First-principles data

Within r2SCAN, the twin boundary in TaN (WC-type, twin plane (40$\bar{4}$3)) (remark: not checked against measurements; a lower structure may exist) is found to have an excess energy of the grain boundary per unit area of 2.746 J/m^2 and a ΔV/A of 0.54 Å.